Computed values

## Co2AgAl [P3m1], (11-20) surface, 6.7 Å film
DFT (PBEsol) results
surface energy: 1.58 J/m²